Simulation summary

## VW2NbO8 (Pmmm)
PBE results
remark: doubtful
calculated band gap E_g: 0.0 eV

## (100)-oriented BaBrCl surface (P4/nmm), 9.9-Å-thick slab
PBE results
electron affinity (EA): 2.0 eV

## HLiO (P4/nmm)
PBE results
calculated min. direct gap: 4.411 eV

## Bi2Rb (I41/amd)
PBE results
DOS near E_F (about ±0.4 eV): 0.579 states/eV per atom

## AlN4Sc3 (Cmmm), neutral Al monovacancy (VAl), 32 atoms per supercell
PBE results
remark: doubtful: the moment doesn't fit the electron count, so bands are partly filled on this k-mesh
calculated max. energy gap near E_F: 0.367 eV
calculated E_LUMO − E_HOMO: 0.000 eV

## CTiW (P3m1), Hf replacing Ti (HfTi), substitution level 1/9
r2SCAN results
a-axis length: 3.013 Å
lattice parameter c: 4.846 Å
average bond length at the dopant site (3 nearest neighbors): 2.191 Å
ΔV/V (per-atom volumes): 1.370 %

## Cl6CsKTa (I-4m2)
MS2 results
atomic volume: 29 Å³/atom

## Au3Pt5 (I4/mmm), neutral Pt-on-Au antisite (PtAu) (next to 4 Au and 8 Pt), 32-atom supercell, Au-rich conditions
PET-MAD-S 1.6 (machine-learned potential) results
defect formation enthalpy ΔH_f: -0.2 eV

## YGa2Al3N6 (Cm), neutral Ga-on-Al antisite (site 1 of 3), 36-atom cell, from the pure elements
MACE-MPA-0 (machine-learned potential) results
defect formation enthalpy ΔH_f: 1.9 eV

## Hf2ZnHgO6 (R3)
PBE results
atomic volume: 13 Å³/atom

## NbS2Se2W (P-6m2), As replacing Se (AsSe), x_As = 12.5%
r2SCAN results
DOS near E_F (about ±0.4 eV): 0.397 states/eV per atom

## CGe2Si5 (R3m), Ga replacing Ge (GaGe) (site 2 of 2), substitution level 1/8
PBE results
ΔE_sub: 0.4 eV